| Crystal | Symmetry | Case | Theory | Remark | Result |
|---|---|---|---|---|---|
| Hf₅Te₄ | I4/m | - | hybrid DFT (HSE06) | - | DOS near E_F (about ±0.4 eV) 0.443 states/eV per atom |
| TiVCrMn | P4mm | - | hybrid DFT (HSE06) | doubtful: it includes the strain energy of another functional's geometry | formation enthalpy 0.55 eV per atom |
| zircon-type gadolinium orthovanadate | - | Cl substituting for O (Cl_{O}), substituted fraction x = 1/24 | hybrid DFT (HSE06) | - | calculated energy of the lowest unoccupied state relative to the highest occupied state 2.624 eV; net spin magnetic moment per cell 43 Bohr magnetons; largest local spin magnetic moment μ_spin 6.951 Bohr magnetons |
| SrGd₂O₄ | Fd-3m | neutral Gd-on-Sr antisite defect (GdSr), supercell size: 28 atoms, reference: pure elements | DFT-PBEsol | - | defect formation energy 0.28 eV |
| YZr₂Pd₉ | P4/mmm | neutral Pd vacancy defect (VPd) (site 2 of 4), calculated in a cell of 24 atoms | optB88-vdW | - | DOS near E_F (about ±0.4 eV) 0.149 states/eV per atom |
| Cu₂CdGeSSe₃(010) slab | Cm | 8.0 Å thin film | hybrid DFT (HSE06) | - | EA 4.15 eV |
| La₆Ni₄N₆Sb₃P | Amm2 | - | r²SCAN+rVV10 | doubtful: it includes the strain energy of another functional's geometry | ΔE_mix vs. I4/mmm La₃Ni₂N₃P₂ and I4/mmm La₃Ni₂N₃Sb₂ 1.615 meV per atom |
| RbScTe₂(11-20) slab | P6₃/mmc | 4.3 Å thin film | HISS+SOC | - | EA 2.56 eV |